DD-r2SCAN + one-dimensional multiphonon theory with HSE06 coupling predicts that interstitial Cu in alpha-Al$_2$O$_3$ (spin-polarized, total moment 0 μB at charge state +1 and 1 μB at charge state 0) (remark: one charge is never the lowest (negative U); from an extrapolated curve; other routes probably dominate; near or past the s-wave limit, so it only shows fast capture; such values missed their lab check badly, and real capture can be far faster) has a direct multiphonon electron capture cross-section at 300 K, charge state +1 of 1.2e-13 cm². HSE06 + one-dimensional multiphonon theory gives Ga on Si's site in 3C-SiC [F-43m] (net spin 1 μB at charge 0 and 0 μB at charge -1) (remark: from an extrapolated curve; near or past the s-wave limit, so it only shows fast capture; such values missed their lab check badly, and real capture can be far faster) a hole capture cross-section σ$_p$ at 300 K via direct multiphonon emission, defect charge q = -1 before capture of 7.3e-13 cm², a hole capture cross-section σ$_p$ at 150 K via direct multiphonon emission, defect charge q = -1 before capture of 1.4e-12 cm², a hole capture cross-section σ$_p$ at 450 K via direct multiphonon emission, defect charge q = -1 before capture of 4.8e-13 cm², a direct multiphonon rate coefficient for hole capture at T = 300 K into the defect with initial charge q = -1 of 6.5e-06 cm³/s and an activation energy of the hole capture cross section near 300 K for charge state -1 of -0.03 eV.